Compound  Space group  System  Method  Remark  Result
CsZn4As3  P4/mmm  Rb substituting for Cs, 1 in 4  HSE06  -  calculated widest gap in the density of states around EF 0.636 eV; calculated gap between the highest occupied and lowest unoccupied levels 0.636 eV
CdO(0 0 1) surface  Fm-3m, no. 225  film thickness 21.2 Å  PBEsol  -  absorptance of the freestanding film at 193 nm 27.86 %
Hf2IrCo2  -  thin (100)-oriented layer, approximately 10 Å thick, indexed in the ordered unit cell, with Ru on the outermost Co sites  HSE06  -  electron work function 3.66 eV
L12 Pt3Sn  Pm-3m  Zn substituting for Sn, 11.1% Zn  r2SCAN  -  unit-cell parameter a 4.011 Å; ⟨dNN⟩ (dopant site, 12-fold coordination) 2.798 Å; relative change in volume per atom -1.101 %
AgCu2I4  P-42m, no. 111  copper-site cadmium (Cd_Cu), 1 out of 8  HSE06  doubtful: it includes the strain energy of another functional's geometry  substitution energy E_sub -1.70 eV
CoPdNi2(11-20) surface  P-6m2, no. 187  film thickness 6.4 Å  PBEsol  -  DOS near EF (about ±0.2 eV) 1.308 states/eV per atom; spin polarisation near the Fermi level -71.38 %; largest local magnetic moment (spin contribution) 2.009 μB
YScAs  P4/nmm  (001) surface, 15.5 Å film  PBEsol  -  electron work function 2.69 eV
Y5Si3  P63/mcm  Bi substituting for Si, 1 in 12  HSE12  -  DOS near EF (about ±0.4 eV) 0.396 states/eV per atom
tetradymite-type Bi2Te2Se  -  bismuth-site magnesium (Mg_Bi), 1 out of 14  rVV10  -  substitution energy E_sub -0.62 eV
WPd4(0 0 1) surface  I4/m, no. 87  film thickness 9.6 Å  WC  doubtful: it includes the strain energy of another functional's geometry  surface formation energy 2.54 J/m^2
Ga2Al3BN6  R3, no. 146  neutral vacant boron site (Va_B), 48-atom host supercell, chemical potentials taken from the elemental phases  MACE-MPA-0+D3(BJ) (machine-learned potential)  -  defect formation energy 5.82 eV
Y3CoNi2  P4/mmm, no. 123  neutral cobalt on the yttrium site (Co_Y) (next to 8 Ni), 24-atom host supercell, chemical potentials taken from the elemental phases  SevenNet-l3i5 (machine-learned potential)  -  defect formation energy 1.87 eV
KAg2VO4  I-42m, no. 121  -  PBEsol+U  -  hole effective mass mh* harmonically averaged over directions 1.248 m_e
Zr4SnSe5Te5  P3m1  Sb substituting for Te (site 5 of 5), 1 in 15  HSEsol  -  DOS near EF (about ±0.4 eV) 0.172 states/eV per atom
chalcopyrite MgGeAs2  -  germanium-site ruthenium (Ru_Ge), 1 out of 8  LAK  doubtful: it includes the strain energy of another functional's geometry  substitution energy E_sub 0.83 eV
BaPdGe2(11-20) surface  R-3m, no. 166  film thickness 6.4 Å  r2SCAN  -  electron work function 3.25 eV
TeP2O6F2  P-3, no. 147  -  rev-vdW-DF2  -  hole effective mass mh* harmonically averaged over directions 3.199 m_e
CaPt4Ga6  P-6m2, no. 187  gallium-site mercury (Hg_Ga) (5-fold site), 1 out of 18  PBEsol  -  DOS near EF (about ±0.4 eV) 0.367 states/eV per atom
YVO3  Pnma, no. 62  yttrium-site barium (Ba_Y), with 12.5% barium  r2SCAN+rVV10  -  total spin magnetic moment of the cell 15 μB; largest local magnetic moment (spin contribution) 1.442 μB
SrNi2Zn3  P6/mmm, no. 191  nickel-site palladium (Pd_Ni), 1 out of 12  r2SCAN  -  DOS near EF (about ±0.4 eV) 0.476 states/eV per atom
Sc6As5Te  C2/m, no. 12  scandium-site tungsten (W_Sc) (site 2 of 2), 1 out of 18  PET-OMat-S (machine-learned potential)  -  substitution energy E_sub 4.42 eV
LaPt2SnP(1 1 0) surface  P4/nmm, no. 129  film thickness 6.7 Å  HSE06  doubtful  DOS near EF (about ±0.2 eV) 0.328 states/eV per atom
Ta2TiO6(0 0 1) surface  P42/mnm, no. 136  film thickness 17.8 Å  PBEsol  -  surface formation energy 1.49 J/m^2
FeNi3P2  C2/c, no. 15  -  HSE06  -  DOS near EF (about ±0.4 eV) 0.228 states/eV per atom